| crystal | space group | system | method | remark | result |
|---|---|---|---|---|---|
| 4H-SiC | P63mc | Sc on Si's site, 4H polytype, quasi-cubic (k) Si site, charge -1, no free-carrier scattering, 1e20 defects/cm³, averaged over directions | PBEsol (partly with r²SCAN force constants) + T-matrix and Boltzmann transport | the same calculation in r2SCAN missed its lab check on dopants that give free carriers; the defect's scattering is probably a little low; from a small supercell, whose images affect the defect strongly | lattice thermal conductivity at 300 K with defect scattering from force-constant changes only 230 W m⁻¹ K⁻¹ |
| wurtzite AlN | P63mc | Pt replacing Al, neutral defect with 3 unpaired electrons, concentration 1 × 10²⁰ cm⁻³, directionally averaged | r²SCAN + T-matrix and Boltzmann transport | this method missed its lab check; leaves out scattering by the defect's spin or reorientation | lattice thermal conductivity κ_L at 300 K for a boundary mean free path of 20 nm 29.5 W m⁻¹ K⁻¹; lattice thermal conductivity κ_L at 300 K for a boundary mean free path of 100 nm 62.7 W m⁻¹ K⁻¹; lattice thermal conductivity κ_L at 300 K for a boundary mean free path of 1000 nm 95.5 W m⁻¹ K⁻¹ |
| ZnInGaO4 | R3m | As replacing Zn, ordered structure, charge state +3, phonon-carrier scattering neglected, directionally averaged | HSE06 (partly with r²SCAN force constants) + T-matrix and Boltzmann transport | the same calculation in r2SCAN missed its lab check on dopants that give free carriers; the defect's scattering is probably a little low; the real, disordered material conducts heat much less well | lattice thermal conductivity at 300 K for a defect concentration of 1 × 10¹⁷ cm⁻³ 25.4 W m⁻¹ K⁻¹; phononic thermal conductivity at 300 K with 1 × 10¹⁸ defects per cubic centimeter 25.2 W m⁻¹ K⁻¹; phonon thermal conductivity at 300 K and a defect density of 1 × 10¹⁹ cm⁻³ 23.5 W m⁻¹ K⁻¹; lattice thermal conductivity κ_L (300 K, 1e20 defects/cm³) 17.2 W m⁻¹ K⁻¹; phonon thermal conductivity at 300 K and a defect density of 1 × 10²¹ cm⁻³ 8.99 W m⁻¹ K⁻¹ |
| beta-Ga2O3 | C2/m | H on O's site, threefold (two tetrahedral Ga neighbors) O site, charge +1, no free-carrier scattering, 1e20 defects/cm³, axes b < c < a | PBEsol (partly with r²SCAN force constants) + T-matrix and Boltzmann transport | the same calculation in r2SCAN missed its lab check on dopants that give free carriers; the defect's scattering is probably a little low | κ_ph (∥ a, 300 K) 11.7 W m⁻¹ K⁻¹; phonon thermal conductivity in the b direction at 300 K 19.1 W m⁻¹ K⁻¹; lattice thermal conductivity κ_L along c* at 300 K 15.3 W m⁻¹ K⁻¹ |
| zinc-blende GaAs | F-43m | Zr replacing Ga, [defect] = 1×10²⁰ cm⁻³, q = +1, ignoring scattering from mobile carriers | r²SCAN + T-matrix and Boltzmann transport | this method missed its lab check on dopants that give free carriers; the defect's scattering is probably a little low | lattice thermal conductivity κ_L at 300 K for a boundary mean free path of 20 nm 5.50 W m⁻¹ K⁻¹; lattice thermal conductivity κ_L at 300 K for a boundary mean free path of 100 nm 10.5 W m⁻¹ K⁻¹; lattice thermal conductivity κ_L at 300 K for a boundary mean free path of 1000 nm 17.2 W m⁻¹ K⁻¹ |